orthorhombic Cu3Ge(100)/cubic Cu3Au(111)
functional: r2SCAN+rVV10
work of separation W_sep: 2.93 J/m2
shortest distance across the interface: 2.53 angstrom
interfacial contact potential: -0.124 eV

LaMg6Ga2 (#123)
functional: DFT-r2SCAN
calculated E_gap: 0.00 eV